tungsten carbide [P-6m2, #187], interstitial Mo diffusion by DFT (r2SCAN) => Bader charge of Mo (in the lowest state) 0.24 e, magnetic moment of Mo (in the lowest state) 0.0 μB, relaxation volume (in the lowest state) 19.2 Å³, shortest Mo-C distance (in the lowest state) 2.16 Å, shortest Mo-W distance (in the lowest state) 2.32 Å
gas-phase reaction [BMe2Et]2 → 2 BMe2Et by ωB97M-V//PBE0-D3(BJ) (remark: not checked against measurements; the dimer is a loose pair) => dissociation enthalpy at 298 K 11.8 kJ/mol, Gibbs energy of reaction at 298 K and 1 bar -34 kJ/mol, Gibbs energy of reaction at 500 K and 1 bar -68 kJ/mol, Gibbs energy of reaction at 700 K and 1 bar -102 kJ/mol
amorphous In-Ga-Zn-O (In:Ga:Zn = 1:1:2), O atom (bonded to 1 In and 3 Zn; to 1 In and 2 Zn without the defect; 2.41 Å from the defect) at interstitial H (charge -1; as H on metal; nearest metals In at 1.8 Å, In at 2.0 Å, In at 2.9 Å, Zn at 3.0 Å and Zn at 3.0 Å) by HSE06 on r²SCAN geometries (remark: such values missed their lab check; a learned potential made the glass; usually not the lowest form at this charge; includes a lasting rearrangement of the glass; the sign means little, as η is near 1) => quadrupole coupling C_Q of ¹⁷O 3.08 MHz
4H-SiC(0001), with one H on each top Si atom, after adsorbing 12.2 H per nm², reaction H(g) → H(surface), in-plane supercell area: 0.98 nm2 by RPBE//r²SCAN+rVV10 (remark: r2SCAN+rVV10 missed its lab check on metals; a rebuilt layer, which a real surface needn't reach; on the hexagonally stacked one of this polytype's two terraces) => mean reaction energy (from zero up to this coverage) -2.07 eV
NiCl₂(10-14) surface with one added formula unit of NiCl₂, reaction Ni* + 2 Cl* + 2 CH4(g) → Ni(CH3)2(g) + 2 HCl(g) at the added Ni atom (originally bonded to 4 Cl), in-plane supercell area: 1.44 nm2 by RPBE//r²SCAN+rVV10 (remark: r2SCAN+rVV10 missed its lab check on which materials etch; another spin state is close in energy; its electronic state is in doubt) => overall reaction energy per atom removed 3.33 eV
Ga-O bond breaking by HF(aq) in Ga₂O₃ modeled as a GaF₂(H₂O)-OGa(OH)₂(H₂O) cluster, extra explicit waters: 3, etchant: 1 M, path: new group binds to the metal first by r²SCAN-D4/SMD//B3LYP-D4 (remark: this method missed its lab check; the metal has fewer neighbors than in many solids, so may react far more easily than its film; the metal may hold too few waters; ωB97M-V's barriers on metals are below measured ones; forms with a further bridge, which can be much lower, were left out) => Gibbs energy barrier at 25 °C (largest rise from the reactants or any minimum reached first) 19.6 kJ/mol, log10 of the Eyring rate per bond in s⁻¹ (25 °C, 1 mol/L of etchant) 9.4
gaseous GeH3, name: germyl radical by ωB97M-V without VV10//ωB97X-D3(BJ) (remark: not checked against measurements) => mean static electronic polarizability 5.57 Å³
N-for-O substitution in the TaN(001)/a-SiO₂/TaN(001) stack (excess O: 4.0 nm⁻²), interface 1, 2.3 Å from the electrode's outermost plane, site bonded to 1 Si and 1 Ta, 8.0×10¹³ /cm² by DFT (PBEsol) (remark: one site in one model; only its sign was checked against measurements) => shift of the electron barrier (positive if the effective work function rises) -0.02 eV
amorphous In-Ga-Zn oxide (In:Ga:Zn = 10:1:1), O atom (neighbours Ga at 1.87 Å (which has 4 O), In at 2.11 Å (4 O), In at 2.15 Å (5 O); 2.5 Å from the defect) at an O vacancy (charge 0; the missing O was bonded to 3 In; nearest metals In at 1.8 Å, In at 2.3 Å, In at 2.3 Å, In at 3.1 Å and In at 3.6 Å), 1 eV broadening, energy scale calibrated to ZnO's measured peak by r²SCAN with half a core hole (remark: not checked against measurements; a learned potential made the glass; it may ionize in a larger cell) => peak cross-section of the O K-edge absorption (1st of 3 peaks) 0.88 Mb, peak cross-section of the O K-edge absorption (2nd of 3 peaks) 1.09 Mb, peak cross-section of the O K-edge absorption (3rd of 3 peaks) 0.41 Mb
reorganized amorphous Si₃N₄ surface with NH₂ and NH terminations after displacement of 0.9 NH₂ nm⁻² by Cl, in-plane supercell area: 1.16 nm2 by HSE06//r²SCAN+rVV10 (remark: one patch of a glass that a learned potential made) => shift of the vacuum level from the unmodified surface (against the potential deep in the slab) 0.18 eV
cyclo[CH(O)CHCHCHCH]* → cyclo[CCHCH(O)CHCH]* + H* on W(110) by r²SCAN+rVV10//rev-vdW-DF2 (remark: the same calculation in rev-vdW-DF2 missed its lab check) => activation barrier from the adsorbed reactant 0.81 eV
reaction Ti(CH3CH(CH3)O)4* → Ti(CH3CH(CH3)O)3(CH3C(CH3)O)* + H* on Si-terminated C54-TiSi2(111) by harmonic transition-state theory on rev-vdW-DF2 (remark: this method missed its lab check on barriers; DFT didn't follow the whole path) => log10 of the forward rate constant in s⁻¹ (200 °C) 3.1, log10 of the forward rate constant in s⁻¹ (300 °C) 4.7, log10 of the forward rate constant in s⁻¹ (400 °C) 5.9, log10 of the backward rate constant in s⁻¹ (300 °C, per site at unit coverages) 9.4, log10 of the reaction probability per collision from the gas (300 °C) -1.1
Cl at the coincidence interface of Ir(111) with Si-terminated 3C-SiC(111), one solute atom per 0.77 nm², matched at 4:3 surface cells, rotated by 30°, SiC strained by 1.9% and 1.9% by DFT (PBEsol) (remark: the same calculation in r2SCAN missed its lab check; an idealized interface, with no sites tried inside the SiC; the conductor would break within itself first) => Rice-Wang change in the work of separation per solute atom (negative if embrittling) (solute on the Ir fracture surface) -4.29 eV
wz-GaN with a cation-site Sc concentration of 41.7%, 0% biaxially strained (0001) film, disorder represented by a single Ga₂₈Sc₂₀N₄₈ SQS, concerted polarization flip through the flat-layered hexagonal structure by DFT (PBEsol) => spontaneous polarization (half the charge switched along c) 111.7 μC/cm²
wurtzite Al0.67Sc0.33N with Y on 12.5% of the cation sites, stress-free, one quasi-random Al26Sc16Y6N48 cell by r²SCAN+rVV10 => volume per cation site 24.56 Å³, c/a ratio 1.485, mean internal parameter u 0.4056
amorphous In-Ga-Zn oxide (In:Ga:Zn = 1:3:2), Ga atom (bonded to 4 O at 1.78 to 1.94 Å), defect-free, quenched sample 2 by r²SCAN with semicore states (remark: such values missed their lab check; a learned potential made the glass) => quadrupole coupling C_Q of ⁷¹Ga -25.7 MHz
pristine Cu(111), chlorotrimethylsilane adsorbed, 0.88 nm² periodic slab model by r²SCAN+rVV10 => change in the cell's dipole moment on adsorption (positive if its positive end points outward) 0.55 e Å, change in work function on adsorption -1.12 eV, zero-point correction to the adsorption energy -0.01 eV, harmonic entropy of adsorption (250 °C, 1 bar) -143 J/(mol K)
SiCl adsorbed on Si-terminated CoSi2(111) precovered with 10.8 O per nm², 1.12 nm² cell by r²SCAN+rVV10//rev-vdW-DF2 (remark: the same calculation in rev-vdW-DF2 missed its lab check on clean surfaces; the surface itself rearranges; the layer rearranges into a lower form than its reference; an adsorbed state may be short-lived; the layer has a lower arrangement that the search missed; may include a further rebuilding of the surface) => formation energy (against SiH4(g), HCl(g) and H2(g)) -1.30 eV, change in adsorption energy from the clean surface (positive if weaker) 0.49 eV
zirconium carbide [Fm-3m, #225], point defect Ru_Zr, element-rich limits at μi = μi(pure element) or where a vacancy formation energy reaches zero, other compounds neglected by DFT (r2SCAN) (remark: not checked against measurements) => solution energy (Zr-rich, Ru from bulk Ru) 3.41 eV, solution energy (C-rich, Ru from bulk Ru) 2.26 eV
the reaction SiFCH3* → CH3* + SiF* on Mo(110) by rev-vdW-DF2 (remark: this method missed its lab check) => activation barrier from the adsorbed reactant 0.29 eV
m-ZrO₂(-111) hydroxylated with 4.5 bridging OH nm⁻², reaction O-H* + HfCl4 → O-HfCl3* + HCl at a full inhibitor layer of (dimethylamino)trimethylsilane (bound by SiMe3(NMe2) + H* → SiC3H9* + C2H7N; 3.0 per nm²), surface cell area 1.33 nm², p = 10 Pa by transition-state theory on rev-vdW-DF2//r²SCAN+rVV10 (remark: not checked against measurements; a higher saddle may lie on the way; from a constrained structure, not a true saddle; the separated products may be too high; the true top may be higher; with estimated vibrations) => log10 of the net rate per site in s⁻¹, ignoring competing reactions (150 °C) -21.4, log10 of the net rate per site in s⁻¹, ignoring competing reactions (250 °C) -16.8, log10 of the net rate per site in s⁻¹, ignoring competing reactions (350 °C) -13.8
SiFBr⁺ + O + 2e⁻ channel in electron ionization of gaseous SiOFBr by r²SCAN-D4//ωB97X-D3(BJ) (remark: not checked against measurements) => thermochemical threshold energy at 0 K 15.16 eV
Ta₃₀Al₄₅C₂₅ (amorphous), rapidly cooled from the liquid state by r²SCAN on PBEsol geometries (remark: some light atoms bonded to each other; a learned potential made the glass) => density of states at the Fermi level 0.36 states/(eV atom)
the gas-phase dissociative electron attachment e⁻ + ZrCpH2 → ZrCpH + H⁻ by r²SCAN-D4//ωB97X-D3(BJ) (remark: not checked against measurements) => thermochemical threshold energy at 0 K 2.19 eV